First-principles data

MoReS2Se2 (#8) by optB88-vdW → density of states N(E) averaged over approximately E_F ± 0.2 eV 0.414 states/eV per atom
Ti4CN3 (P4/mmm), -2% uniaxial strain along [001] by GFN1-xTB (tight binding) → strain-induced change in total energy 3.518 meV/atom, uniaxial stress σ (positive in tension) -6.395 GPa
CaF2 (Fm-3m), +1% biaxial strain in the (111) plane by PET-MAD-S 1.6 (machine-learned potential) → strain-induced change in total energy 0.912 meV/atom, ⟨σ_∥⟩ (tension positive) 1.106 GPa
Cd3HgSeSTe2 (#156) by DFT-PBEsol → E_f -0.38 eV atom⁻¹
In2AlAs3 (Pm), +2.4% uniaxial strain along [100], other dimensions held by MACE-MPA-0 (machine-learned potential) → strain-induced change in total energy 4.671 meV/atom, uniaxial stress σ (positive in tension) 2.232 GPa
InSe, sheet by PBE0@PBE → calculated band gap 2.77 eV
Ge4SSeTe2, sheet by HSE06@PBE → calculated lowest direct band-gap energy E_dir 0.903 eV
B2NAs (#156) by GFN1-xTB (tight binding) → density of states N(E) averaged over approximately E_F ± 0.2 eV 0.015 states/eV per atom, Voigt–Reuss–Hill shear modulus 122.2 GPa, isotropic Young's modulus in the Voigt–Reuss–Hill (VRH) scheme 311.6 GPa, C11 377.2 GPa, C12 163.8 GPa, C13 104.2 GPa
Sr2RuTaO6 (#123) by DFT-PBEsol → volume per atom 12.6 Å³ per atom
Al2ZrO5 (Cmcm), +2% biaxial strain in the (001) plane by DFT (r2SCAN) → volume per atom 11.4 Å³ per atom
LaCuS2 (#14), -1% uniaxial deformation along [010] by DFT-PBEsol → longest La–X distance (X = first-shell neighbor) 3.472 angstrom, mean transverse strain ε_trans 0.358 %
MnNi6Al (P4/mmm) by DFT (r2SCAN) → density of states N(E) averaged over approximately E_F ± 0.2 eV 0.549 states/eV per atom, spin polarisation near the Fermi level -24.43 %, highest spin moment of any atom 3.645 μB